Simulation summary

Crystal	Space group	System	Theory	Remark	ΔEf [eV]
SrCaCuGe2Si	Fmmm	neutral Ca-on-Sr antisite, 24-atom cell, from the pure elements	SevenNet-l3i5 (machine-learned potential)	-	0.06
RhMo5Nb6	C2/m	neutral Rh-on-Mo antisite (RhMo) (site 2 of 3), 24-atom host supercell, chemical potentials taken from the elemental phases	PET-OMAD-S (machine-learned potential)	-	-0.56
W2MoSe2Te4	P3m1	neutral W vacancy (next to 6 Te), 36-atom cell, from the pure elements	BEEF-vdW	doubtful: it includes the strain energy of another functional's geometry	2.05
CuMoTiHf	P4mm	neutral Mo-on-Hf antisite (MoHf), 32-atom host supercell, chemical potentials taken from the elemental phases	hybrid DFT (HSE06)	doubtful: it includes the strain energy of another functional's geometry	0.68
In2Ni6C	Fm-3m	neutral C interstitial (C_{i}), 36-atom host supercell, chemical potentials taken from the elemental phases	optB88-vdW	doubtful: it includes the strain energy of another functional's geometry	1.22
Hf2SnS4Se2	Cm	neutral Hf vacancy (site 2 of 2), 27-atom cell, from the pure elements	rev-vdW-DF2	-	6.27
Ga2In5P5As2	Imm2	neutral In vacancy (VIn) (site 4 of 5), 28-atom host supercell, chemical potentials taken from the elemental phases	PET-MAD-S 1.6 (machine-learned potential)	-	4.62
In3Ga4P3As4	R3m	neutral In-on-Ga antisite (site 4 of 4), 42-atom cell, from the pure elements	PET-OMat-S (machine-learned potential)	-	0.27
Ge3Si4	R-3m	neutral Si vacancy (VSi) (site 4 of 4), 42-atom supercell, Si-rich conditions	DFT-LDA	doubtful: it includes the strain energy of another functional's geometry	2.81
AlSc2YN4	R-3m	neutral Al vacancy (VAl), 32-atom host supercell, chemical potentials taken from the elemental phases	DFT (r2SCAN)	-	8.17
Ga5InSb6	P3m1	neutral Sb vacancy (VSb) (site 1 of 6), 36-atom host supercell, chemical potentials taken from the elemental phases	vdW-DF2	doubtful	1.93
TaMoS3Se	P3m1	neutral Mo vacancy (next to 3 S and 3 Se), 36-atom cell, from the pure elements	hybrid DFT (HSE06)	doubtful: it includes the strain energy of another functional's geometry	6.52
Ni2Co2GeSi3	Pm	neutral Si vacancy (VSi) (next to 4 Co, 2 Ge and 2 Ni), 32-atom host supercell, chemical potentials taken from the elemental phases	DFT (r2SCAN)	-	2.98
HgCd5S4Se2	P3m1	neutral S vacancy (VS) (site 4 of 4), 36-atom host supercell, chemical potentials taken from the elemental phases	DFT (r2SCAN)	-	3.11
NbTi5C6	P-3m1	neutral C vacancy (site 1 of 3), 48-atom cell, from the pure elements	hybrid DFT (HSE06)	doubtful: it includes the strain energy of another functional's geometry	1.19
TaZrS2Te2	P3m1	neutral Te vacancy (VTe) (next to 3 Ta), 24-atom host supercell, chemical potentials taken from the elemental phases	r²SCAN+D3(BJ)	-	1.67
SnGe5Si8	Cm	neutral Sn-on-Ge antisite (SnGe) (next to 1 Ge, 1 Si and 2 Sn), 28-atom host supercell, chemical potentials taken from the elemental phases	DFT (PBEsol)	-	0.52
Sn3AuNa2	P6_3/mmc	neutral Na vacancy (VNa) (16-fold site), 24-atom host supercell, chemical potentials taken from the elemental phases	mBEEF	doubtful: it includes the strain energy of another functional's geometry	1.16
Ga4In3P6As	Cm	neutral In vacancy (VIn) (site 2 of 3), 28-atom host supercell, chemical potentials taken from the elemental phases	N12	doubtful: it includes the strain energy of another functional's geometry	4.46
TiNbCSn	P-3m1	neutral Nb vacancy, 32-atom cell, from the pure elements	SevenNet-0 (machine-learned potential)	-	2.68
Y3Zn2Ga	P4/mmm	neutral Y-on-Zn antisite, 24-atom cell, from the pure elements	DFT (PBEsol)	-	1.99
RuMoVTa	P4mm	neutral vanadium vacancy (Vac_{V}), 32-atom host supercell, chemical potentials taken from the elemental phases	r²SCAN+SOC	doubtful: it includes the strain energy of another functional's geometry	3.50
SnGa7Ba2	P-4m2	neutral Ba vacancy (VBa), 30-atom host supercell, chemical potentials taken from the elemental phases	vdW-DF-cx	doubtful: it includes the strain energy of another functional's geometry	3.38
InAu4P10	R3m	neutral Au vacancy (VAu) (3-fold site), 30-atom host supercell, chemical potentials taken from the elemental phases	hybrid DFT (HSE06)	doubtful: it includes the strain energy of another functional's geometry	1.68